First-principles data

At the r2SCAN meta-GGA level, cubic Na4HF3 (Pm-3m) shows a calculated electronic band gap of 6.02 eV.
At the r2SCAN meta-GGA level, cubic In12PdSc4 (Im-3m) shows an occupation n_5p per In atom of 2.1 and an indium 5p band centre (filled states only, Fermi level at zero) of -3.55 eV.
At the r2SCAN meta-GGA level, tetragonal ZnCdHg2S4 (I-42m) shows an average net Bader charge per Hg atom of 0.59 e, an average net Bader charge per Cd atom of 0.95 e, an average net Bader charge per Zn atom of 0.97 e and an average net Bader charge per S atom of -0.77 e.
At the r2SCAN meta-GGA level, Pd3Zn5 (Cmmm) shows a DOS at EF of 0.33 per eV per atom.
According to r2SCAN meta-GGA, GdRhZn (Pnma) has an EFG Vzz (Zn) of -2.19 ×10²¹ V/m², an asymmetry parameter of the electric field gradient at Zn of 0.40, a magnitude of the Zn quadrupole coupling constant of 6.46 MHz and a highest nuclear quadrupole resonance frequency of zinc of 1.88 MHz.
According to r2SCAN+rVV10, trigonal Rh2PdTe6 (P-31m) has a DOS at EF of 0.40 per eV per atom.
According to r2SCAN meta-GGA, tetragonal GaIr2BaSi (P4/nmm) has an electronic density of states N(EF) with SO coupling of 0.35 per eV per atom.
According to r2SCAN+U, monoclinic CuCaGe2O6 (P2_1/c) has a minimum germanium–oxygen bond distance d_min of 1.71 Å, a minimum copper–oxygen bond distance d_min of 1.93 Å and a minimum calcium–oxygen bond distance d_min of 2.34 Å.
According to r2SCAN meta-GGA, orthorhombic ZnAg2F5 (Cmcm) has a minimum zinc–fluorine bond distance d_min of 1.93 Å and a minimum silver–fluorine bond distance d_min of 2.20 Å.
According to r2SCAN meta-GGA, trigonal Pr2H2SeS (P-3m1) has a mean atomic volume of 18.3 Å³ per atom.
According to r2SCAN meta-GGA, monoclinic AgAsO3 (C2/m) has a pressure derivative of the band gap of 7.3 meV/GPa, a calculated derivative of the band gap with respect to ln V of -0.86 eV, a calculated aV (lowest direct gap) of -0.86 eV and a K of 117 GPa.
According to r2SCAN meta-GGA, hexagonal IrCoNb (P6_3/mmc) has a plasma frequency of 3.20 eV, a √⟨v_F²⟩ of 3.29 ×10⁵ m/s, a resistivity–mean free path product (ρλ) of 18.8 ×10⁻¹⁶ Ω m², a minimum unscreened plasma frequency of 2.69 eV, a maximum Drude plasma frequency of 4.04 eV and a figure of merit ρλ along the optimal transport axis of 11.9 ×10⁻¹⁶ Ω m².